Simulation summary

Within the study of adsorption in HSE06+D4 (starting from r²SCAN+rVV10's structures), a (110)-oriented surface of tetragonal La$_2$PbTe (space group P4/mmm) is found to have an energy of adsorption of CO from the D4-corrected HSE06 hybrid functional of -0.65 eV. CdIn2GeP4 (space group I-42m) was studied in HSE06+D3, where its net spin moment equals 0.00 Bohr magnetons per atom. tetragonal Cd$_8$Zn$_{23}$PtTe$_{32}$ (space group P$\bar{4}$2m) was studied in r²SCAN+rVV10, where its maximum local magnetic moment equals 0.62 μ_B, its saturation magnetisation μ_0M_s equals 0.00 T and its FM stabilisation energy against the most favourable competing order equals -12 meV per magnetic atom. PdAu2Zn (space group I4/mmm) was studied in r2SCAN, where its ρ equals 14.71 g/cm³, its energy relative to the most stable decomposition products equals 51 meV atom⁻¹, its cohesive energy E$_c$ equals 3.34 eV atom⁻¹ and its density of states at the Fermi level equals 0.26 per eV per atom. Within r²SCAN+U+rVV10, a (101)-oriented surface of tetragonal Fe$_2$WO$_6$ (space group P4$_2$/mnm) is found to have a surface energy σ of 1.28 J/m^2. monoclinic Ag$_2$MgSnSeS$_3$ (space group Cm) was studied in r²SCAN+rVV10, where its ΔH$_f$ equals -0.62 eV atom⁻¹. hexagonal Hf$_3$GaC$_2$ (space group P6$_3$/mmc) was studied in r2SCAN, where its ΔH$_f$ equals -0.95 eV atom⁻¹. A (010)-oriented surface of monoclinic Li$_2$Ta$_3$N$_5$ (space group C2/m) was studied in r2SCAN, where its surface energy σ equals 1.22 J/m^2. Within r²SCAN+rVV10, tetragonal LaScPt (space group P4/nmm) is found to have a G of 13 GPa and a tensile modulus of 37 GPa. Within r2SCAN, TiCd5 (space group Cmmm) is found to have a ΔH$_f$ of -0.01 eV atom⁻¹. Interstitial B in Zr8CO3 (space group C2/m) was studied in r2SCAN, where its B binding energy (one added atom) equals 0.95 eV, its volume occupied by a single inserted B atom equals 4.9 Å3 and its change in total magnetization of the cell upon insertion of one B atom equals 0.00 μ_B. Within r2SCAN, Mg2Ag3Ga3 (space group Pmmm) is found to have an atomic volume of 17.4 Å³ per atom.